DFT results

Cd3ZnS3Te in P3m1 by r2SCAN+D4 → formation enthalpy -0.74 eV/atom
Ba$_2$La$_2$InGa$_3$Al$_4$ in I4mm, No. 107 by PBEsol+D3 → formation enthalpy -0.41 eV/atom
TiWAlC in P$\bar{3}$m1, No. 164 by HSE06 hybrid DFT → formation enthalpy -0.46 eV/atom
Ge$_3$Si in R3m, No. 160 by GGA-PBEsol → formation enthalpy 0.01 eV/atom
Sc$_3$In$_2$GaN$_6$ in P3m1, No. 156 by HISS → calculated minimum vertical band gap 2.877 eV
Li$_2$AcAlSe$_3$S in Cm, No. 8 by r2SCAN meta-GGA (remark: without LO-TO splitting) → highest phonon wavenumber at q = 0 (without LO–TO splitting) 432 cm^-1
PtTe in R$\bar{3}$m, No. 166, under uniaxial strain of -2.4% in the [1$\bar{1}$00] direction by rev-vdW-DF2 → frequency of the lowest Γ-point optical mode (negative values denote imaginary frequencies) 88.76 cm^-1
BaCaS$_2$ in R$\bar{3}$m, No. 166 by r2SCAN meta-GGA → ⟨ε$_∞$⟩ 4.572, long-wavelength refractive index n$_∞$ averaged over polarisation directions 2.138, birefringence n$_∥$ − n$_⊥$ relative to the optic axis 0.017
La$_2$SeF$_2$Cl$_2$ in R$\bar{3}$m, No. 166 by DFT-LDA → electron effective mass 0.87 m_e
Hf$_2$TiS$_5$Se in Cm, No. 8, uniaxially strained by +4.5% along [100], zero transverse strain by RS-DDH → calculated electronic band gap 1.13 eV
Zr$_2$SSe$_3$ in P$\bar{3}$m1, No. 164 by r2SCAN+rVV10 → formation enthalpy -1.65 eV/atom
Cs$_2$RbTlCl$_4$ in I4/mmm, No. 139 by HSE06 hybrid DFT → calculated electronic band gap 4.97 eV
Cd$_4$SnS$_5$ in I4/mmm, No. 139 by GGA-PBEsol → incompressibility 77 GPa
Ni$_5$Pd in R32, No. 155 by r2SCAN meta-GGA → total magnetic moment per atom 0.67 μB/atom
Cs$_4$IrO$_4$ in C2/m, No. 12 by MACE-MPA-0 (machine-learned potential) → atomic volume 26.2 Å³/atom
Cs3RbLi2P2 in Pm by r2SCAN meta-GGA → atomic volume 34.6 Å³/atom
GaAlO$_2$ in R$\bar{3}$m, No. 166, under uniaxial strain of +2.4% in the [1$\bar{1}$00] direction by r2SCAN+D4 → electronic DOS in a window of about ±0.2 eV centered on the Fermi energy 0.017 states/eV per atom
LaPd$_2$Si in R$\bar{3}$m, No. 166 by HISS → calculated electronic band gap 0.00 eV
KGaSe$_2$ in I$\bar{4}$2d, No. 122 by GGA-PBEsol → electron effective mass 0.26 m_e
MgZn$_3$Te$_4$ in Pm, No. 6 by r2SCAN+D3(BJ)-ATM (remark: without LO-TO splitting) → highest phonon wavenumber at q = 0 (without LO–TO splitting) 276 cm^-1
SnGeSeTe in P2$_1$/m, No. 11, uniaxially strained by +2% along [010], zero transverse strain by optB88-vdW → E$_{strain}$ 2.138 meV atom⁻¹, uniaxial stress (tension positive) 1.185 GPa
RhCu$_2$ in P$\bar{3}$m1, No. 164 by GGA-PBEsol → formation enthalpy 0.05 eV/atom
Mg$_2$Hg$_4$Se$_5$S in Cm, No. 8 by SevenNet-l3i5 (machine-learned potential) → frequency of the lowest Γ-point optical mode (negative values denote imaginary frequencies) 24.30 cm^-1
SrBiBS$_4$ in C2/m, No. 12, +1.2% (100) biaxial strain by GGA-PBEsol → calculated minimum vertical band gap 1.596 eV
HfZrPt$_2$Ga$_4$ in Amm2, No. 38, at a pressure of 12 GPa by DFT-LDA → electronic DOS in a window of about ±0.2 eV centered on the Fermi energy 0.353 states/eV per atom
Cd$_2$HfO$_4$ in C2/m, No. 12 by r2SCAN meta-GGA → a 11.13 Å, cell parameter along the b axis 3.277 Å, cell length c 5.735 Å, density 8.188 g/cm3, mean nearest-neighbour (NN) spacing 2.103 Å, cell angle beta (conventional cell) 115.0 degrees
SrAuP in P6$_3$/mmc, No. 194 by r2SCAN meta-GGA → frequency of the lowest Γ-point optical mode (negative values denote imaginary frequencies) 57.49 cm^-1
Cr3Co4Zn in R-3m by BEEF-vdW → electronic DOS in a window of about ±0.2 eV centered on the Fermi energy 0.909 states/eV per atom, spin polarisation near the Fermi level 92.70 %, max. atomic spin moment m$_s$ 1.418 μB
Ag$_2$HgSnSe$_4$ in I$\bar{4}$2m, No. 121 by PET-MAD-S 1.6 (machine-learned potential) → G$_H$ 10.19 GPa, polycrystalline Young's modulus (Hill) 28.50 GPa, single-crystal elastic constant C11 53.55 GPa, single-crystal elastic constant C12 43.16 GPa, single-crystal elastic constant C13 43.58 GPa, single-crystal elastic constant C33 53.87 GPa
MgAg$_2$SnS$_4$ in P$\bar{4}$2m, No. 111, -1% (001) biaxial strain by HSE06 hybrid DFT (remark: without LO-TO splitting) → highest phonon wavenumber at q = 0 (without LO–TO splitting) 349 cm^-1
BaPt$_2$Cu$_3$ in P6/mmm, No. 191 by GGA-PBEsol → ρλ figure of merit for basal-plane transport 19.55 10⁻¹⁶ Ω m², c-axis resistivity scaling figure of merit (ρ$_{0λ}$) 13.55 10⁻¹⁶ Ω m², Poisson's ratio (Hill) 0.327, longitudinal sound velocity v$_l$ (polycrystalline) 3.957 km/s, aggregate shear-wave velocity V$_S$ 2.008 km/s, elastic-constant Debye temperature T$_D$ 258.9 K
NbMoSe3Te in P3m1, -3% biaxial strain in the (0001) plane by r2SCAN+D3(BJ) (remark: without LO-TO splitting) → highest phonon wavenumber at q = 0 (without LO–TO splitting) 322 cm^-1